Formula, Symmetry, System, Method, Remark, Result
orthorhombic B2Co5P, Fmmm, -, r2SCAN, -, total spin magnetic moment of the cell 23.26 Bohr magnetons; maximum local spin moment 1.328 Bohr magnetons
tetragonal PdPt9Ti2, P4/mmm, "point defect Co_{Pt} (site 3 of 4), 1/18 substitution", PBEsol, doubtful, total spin magnetic moment of the cell 1.612 Bohr magnetons
hexagonal iron germanide, P6/mmm, "point defect Cr_{Fe}, 1/18 substitution", PBEsol, doubtful, total spin magnetic moment of the cell 23.71 Bohr magnetons
rhombohedral AtBaBiSr, R3m, "point defect V_{Sr}⁰, calculated in a cell of 28 atoms", BEEF-vdW, -, total spin magnetic moment of the cell 2 Bohr magnetons; maximum local spin moment 0.210 Bohr magnetons
tetragonal CaCoCuGe2, I-4m2, "point defect Ge_{Cu}⁰, calculated in a cell of 25 atoms", BEEF-vdW, doubtful, total spin magnetic moment of the cell 2.367 Bohr magnetons
trigonal Al2AsGa4Sb5, P3m1, "point defect Sn_{Sb} (site 3 of 5), 1/20 substitution", LDA, "doubtful: the moment doesn't fit the electron count, so bands are partly filled on this k-mesh", total spin magnetic moment of the cell 0.545 Bohr magnetons; maximum local spin moment 0.137 Bohr magnetons
alpha-molybdenum trioxide, -, "point defect Au_{Mo}, dopant: Au, 25%", rVV10, -, total spin magnetic moment of the cell 1.041 Bohr magnetons; maximum local spin moment 0.569 Bohr magnetons
rhombohedral Ba3NiO4, R-3c, "point defect Rb_{Ba}, 1/12 substitution", LDA+U, -, total spin magnetic moment of the cell 9 Bohr magnetons; maximum local spin moment 1.554 Bohr magnetons
orthorhombic FKNb2O6Sr, Immm, "point defect V_{Nb}⁰, calculated in a cell of 44 atoms", PBEsol, -, total spin magnetic moment of the cell 1 Bohr magnetons; maximum local spin moment 0.259 Bohr magnetons
rhombohedral Al3CrO8Zn2, R-3m, "point defect Cr_{Zn}⁰, calculated in a cell of 28 atoms", HSE06, -, total spin magnetic moment of the cell 10 Bohr magnetons; maximum local spin moment 3.608 Bohr magnetons
tetragonal cadmium indate (CdIn2O4), I41/amd, "point defect Te_{Cd}, 1/4 substitution", PBEsol, doubtful, total spin magnetic moment of the cell 0.111 Bohr magnetons; maximum local spin moment 0.023 Bohr magnetons
monoclinic Ag2Cr2S6Sb, C2/m, "point defect Nb_{Cr}, 1/6 substitution", r2SCAN+rVV10, -, total spin magnetic moment of the cell 14 Bohr magnetons; maximum local spin moment 2.805 Bohr magnetons
trigonal Ga5In3Se7Te, P3m1, "point defect Hg_{Ga} (site 3 of 5), 1/15 substitution", r2SCAN+rVV10, doubtful, total spin magnetic moment of the cell 0.000 Bohr magnetons; maximum local spin moment 0.000 Bohr magnetons
triclinic bismuth tantalate, -, "point defect Ir_{Ta} (site 1 of 2), 1/4 substitution", r2SCAN, -, total spin magnetic moment of the cell 2 Bohr magnetons
fluorite plutonium dioxide, -, "point defect V_{O}⁰, calculated in a cell of 24 atoms", HSE06, -, total spin magnetic moment of the cell 34 Bohr magnetons; maximum local spin moment 3.957 Bohr magnetons
tetragonal O4VW, P-421m, "point defect Nb_{W}, dopant: Nb, 12.5%", HSE06, "doubtful: the cells may be in different spin or electronic states, so their differences needn't come from the stated change", total spin magnetic moment of the cell 23 Bohr magnetons
vanadyl phosphate (VPO5), -, "point defect v_{V}⁰ in a sheet, calculated in a cell of 28 atoms", r2SCAN, -, total spin magnetic moment of the cell 1 Bohr magnetons; maximum local spin moment 0.333 Bohr magnetons
trigonal magnesium orthosilicate (Mg2SiO4), P-3m1, "point defect Rh_{Mg} (site 1 of 2), 1/12 substitution", PBEsol+SOC, -, total spin magnetic moment of the cell 1.009 Bohr magnetons; maximum local spin moment 0.823 Bohr magnetons; highest atom-resolved orbital moment m_L in absolute value 0.011 Bohr magnetons
HfSnS3Se, Imm2, "P substituting for S (site 1 of 3), 1 in 12", HSE06, doubtful, total spin magnetic moment of the cell 0.000 Bohr magnetons; maximum local spin moment 0.001 Bohr magnetons
rhombohedral CdF6Ni, R-3, "point defect Ag_{Cd}, 1/4 substitution", BLYP, -, total spin magnetic moment of the cell 1 Bohr magnetons; maximum local spin moment 0.460 Bohr magnetons
orthorhombic Al6CoCu3Ni2, Cmmm, "point defect Fe_{Ni}, 1/4 substitution", r2SCAN, doubtful, total spin magnetic moment of the cell 3.205 Bohr magnetons; maximum local spin moment 1.578 Bohr magnetons
WZ indium arsenide, -, "point defect Nb_{In}, 1/18 substitution", r2SCAN, "doubtful: the moment doesn't fit the electron count, so bands are partly filled on this k-mesh", total spin magnetic moment of the cell 1.75 Bohr magnetons; maximum local spin moment 1.160 Bohr magnetons
monoclinic CuO7P2Pd, C2, "point defect F_{O} (site 3 of 4), 1/21 substitution", PBEsol, not the ground state; doubtful, total spin magnetic moment of the cell 2 Bohr magnetons
scheelite hafnium germanate, -, "point defect H_{O}, 1/16 substitution", r2SCAN, -, total spin magnetic moment of the cell 1 Bohr magnetons; maximum local spin moment 0.175 Bohr magnetons
triclinic molybdenum nitride trichloride (MoNCl3), P-1, "point defect V_{N}⁰ (site 2 of 2), calculated in a cell of 40 atoms", r2SCAN, -, total spin magnetic moment of the cell 3 Bohr magnetons
rhombohedral O3RuTi, R-3, "point defect B_{i}⁰, calculated in a cell of 40 atoms", r2SCAN, -, total spin magnetic moment of the cell 1 Bohr magnetons; maximum local spin moment 0.502 Bohr magnetons
hexagonal O11SrTa4, P6322, "point defect Mo_{Ta} (site 2 of 2), 1/8 substitution", PBEsol, -, total spin magnetic moment of the cell 1 Bohr magnetons; maximum local spin moment 0.561 Bohr magnetons
trigonal Al4As3P, P3m1, "point defect Si_{As} (site 2 of 3), 1/12 substitution", HSE06, doubtful, total spin magnetic moment of the cell 0.000 Bohr magnetons; maximum local spin moment 0.000 Bohr magnetons
rhombohedral Mg2O7Zn5, R-3m, "point defect Al_{Zn} (site 2 of 3), dopant: Al, 20%", PBEsol, doubtful, total spin magnetic moment of the cell 0.100 Bohr magnetons; maximum local spin moment 0.031 Bohr magnetons
Ruddlesden–Popper Sr3Ti2O7, I4/mmm, "Bi substituting for Sr (12-fold site), 1 in 6", LDA+U, doubtful, total spin magnetic moment of the cell 0.284 Bohr magnetons; maximum local spin moment 0.069 Bohr magnetons
monoclinic iron oxybromide (FeOBr), P2/c, "point defect V_{Br}⁰, calculated in a cell of 24 atoms", rVV10, doubtful, total spin magnetic moment of the cell 0.024 Bohr magnetons; maximum local spin moment 3.438 Bohr magnetons
orthorhombic CdGa6N2P5, Imm2, near configuration, r2SCAN+D3(BJ)-ATM, "doubtful: the moment doesn't fit the electron count, so bands are partly filled on this k-mesh", total spin magnetic moment of the cell 0.500 Bohr magnetons; maximum local spin moment 0.106 Bohr magnetons